- Mo2SiO6 (space group P42/mnm, No. 136): DFT (r2SCAN) largest atomic moment 0.44 μB, magnetisation 0.00 T, size of the spin polarisation at Fermi level 0.00 %, lead of parallel spins over the best other order -20 meV per magnetic atom
- Nb2MnLi2O5 (space group R3m, No. 160): r2SCAN+U density 5.52 g/cm³, energy above competing phases 51 meV/atom
- YAu4P2F (space group Pmmn): r2SCAN+rVV10 density 9.49 g/cm³, energy above competing phases 239 meV/atom, cohesive energy 4.32 eV/atom, states at Fermi level 0.08 per eV per atom
- Al2O3 (space group P21/c): DFT (r2SCAN) density 3.51 g/cm³, cohesive energy 6.39 eV/atom; vs lab value: Al2O3 (phase not stated): density 3.98 g/cm³, cohesive energy 6.389 eV per atom (atomization enthalpy at 298 K, thermochemical cycle)